Calculated properties

HSE06 hybrid DFT run on AuBiS2 (R-3m), -0.75% biaxial strain in the (0001) plane finished: average volume per atom = 28.4 Å3/atom
MS2 run on cubic LiNi2Sb (Fm-3m) (remark: doubtful: it includes the strain energy of another functional's geometry) finished: heat of formation = -0.28 eV atom⁻¹
GGA-PBEsol run on triclinic CsMgBeBr5 (P1) finished: θD from elastic constants = 111.8 K
r2SCAN+rVV10 run on YPt (Cmcm) finished: DOS near EF (about ±0.2 eV) = 0.675 states/eV per atom, mean carrier speed at the Fermi energy = 4.837 10⁵ m/s
HSE06 hybrid DFT run on triclinic Ca4TiN4 (P-1) finished: computed E_gap = 2.50 eV
GGA-PBEsol run on cubic perovskite BaNbO3 (Pm-3m) finished: polycrystalline Poisson's ratio ν (Hill average) = 0.281, longitudinal sound velocity vl (polycrystalline) = 6.781 km s⁻¹, transverse wave speed cT in a polycrystalline solid = 3.741 km s⁻¹, θD from elastic constants = 521.3 K
PET-MAD-S 1.6+D3(BJ) (machine-learned potential) run on orthorhombic ordered Cd0.4Zn0.6Se0.8Te0.2 (Imm2) finished: lowest ω_opt(Γ) (< 0 if imaginary) = 31.60 cm^-1
GGA-PBEsol run on In2Al2AsSb3 (P-4m2) finished: stiffness matrix element C44 = 31.49 GPa, polycrystalline Poisson's ratio ν (Hill average) = 0.289, empirical-model Hv = 3.817 GPa, longitudinal sound velocity vl (polycrystalline) = 4.126 km s⁻¹, transverse wave speed cT in a polycrystalline solid = 2.248 km s⁻¹, θD from elastic constants = 240.2 K
DFT-LDA run on CaLa (P-6m2) finished: average volume per atom = 34.7 Å3/atom
MACE-MPA-0 (machine-learned potential) run on rhombohedral BaVF6 (R-3m) (remark: doubtful: the cell is unstable against strain in DFT) finished: bulk modulus B0 = 44 GPa
r2SCAN+D3(BJ) run on HfPbSe3Te (P3m1) finished: unit-cell parameter a = 3.903 Å, cell length c = 12.73 Å, density = 7.418 g/cc, mean nearest-neighbour distance = 2.776 Å, shortest Se nearest-neighbour distance = 2.672 Å, distance from Se to its farthest first-shell neighbor = 2.806 Å
MACE-MPA-0 (machine-learned potential) run on orthorhombic W2IrNi (Pmm2) (remark: without LO-TO splitting) finished: top zone-centre optical mode = 181 cm^-1
GGA-PBEsol run on trigonal MgPdInSn (P3m1) finished: bulk modulus B0 = 64 GPa
GGA-PBEsol run on trigonal Hf3Si5C8 (P3m1) finished: CBM effective mass = 0.62 m0
HSE06 hybrid DFT run on tetragonal ordered Ba0.8Ca0.2Te (I4/mmm), +0.8% biaxial strain parallel to (110) finished: unit-cell parameter a = 4.928 Å, cell length c = 34.80 Å, density = 4.823 g/cc, mean nearest-neighbour distance = 3.387 Å, shortest Te nearest-neighbour distance = 3.283 Å, distance from Te to its farthest first-shell neighbor = 3.613 Å
PET-OMat-S (machine-learned potential) run on trigonal Cd5MgSTe5 (P3m1) finished: bulk modulus B0 = 36 GPa